{"compound": "monoclinic Al4NP3", "space_group": "No. 8", "method": "DFT (r2SCAN)", "theoretical widest gap near the Fermi level [eV]": 0.929, "theoretical gap between filled and empty levels [eV]": 0.929}
{"compound": "hexagonal Sc-Zn compound ScZn2", "space_group": "No. 194", "system": "point defect In_Zn (6-fold site), site fraction 1/24", "method": "r2SCAN+SOC", "density of states within about 0.4 eV of the Fermi level [states/eV per atom]": 0.747}
{"compound": "trigonal GeBi4STe6", "space_group": "No. 164", "system": "point defect Se_Te (site 3 of 3), site fraction 1/18", "method": "rVV10", "theoretical widest gap near the Fermi level [eV]": 0.336, "theoretical gap between filled and empty levels [eV]": 0.336}
{"compound": "InGa2AlP4", "space_group": "I-4", "system": "Se substituting for P, 1 in 16", "method": "r2SCAN+D3(BJ)", "substitution energy [eV]": 0.83}
{"compound": "orthorhombic SnSiGe2", "space_group": "No. 26", "system": "point defect Sb_Sn (site 1 of 2), site fraction 1/8", "method": "DFT-LDA", "remark": "doubtful: it includes the strain energy of another functional's geometry", "substitution energy [eV]": 0.50}
{"compound": "zinc-blende cadmium(II) sulfide", "system": "point defect Te_Cd, site fraction 1/16", "method": "DFT (r2SCAN)", "theoretical widest gap near the Fermi level [eV]": 0.945, "theoretical gap between filled and empty levels [eV]": 0.945, "experiment": "undoped CdS (zincblende, F-43m): band gap 2.4 eV (300 K, direct)"}
{"compound": "tetragonal strontium magnesium platinum silicide SrMg2PtSi", "space_group": "No. 107", "system": "point defect Ag_Pt, site fraction 1/5", "method": "DFT (r2SCAN)", "substitution energy [eV]": 1.64}
{"compound": "monoclinic Ga6NAs4Sb", "space_group": "No. 8", "system": "point defect H_i×, 36 atoms per supercell, pure elements as reference", "method": "DFT (r2SCAN)", "formation energy [eV]": -0.46}